Simulation summary

Within PBEsol on HSE06 geometries, the gallium–molybdenum complex (Ga_In–Mo_In) in cubic In₂O₃ (charge +1, spin 1, on the In site with 6 O at a mean 2.18 Å and the In site with 6 O at a mean 2.19 Å, about C1 symmetry, nucleus: Mo with 6 O at 2.00 to 2.17 Å, part of the defect and with the most spin) (remark: not checked against measurements; not a gapped ground state in this method) is found to have a quadrupole coupling eQVzz/h of ⁹⁵Mo of 5.85 MHz.